RuAl(110) (clean surface), surface Ru atom (bonded to 6 Al and 4 Ru, and to Al of the adsorbate; level with the adsorbate-free surface's top heavy atom) beside reacted AlCl3 (split into AlCl2 (on Ru) and Cl (on Al and Ru)), coverage 1.00 per nm² | r2SCAN+rVV10 (remark: other products may be lower) | shortest bond length Ru-Al: 2.54 Å | longest bond length Ru-Al: 2.62 Å | shortest bond length Ru-Ru: 2.77 Å | longest bond length Ru-Ru: 3.14 Å | bond length Ru-Al (to the adsorbate): 2.42 Å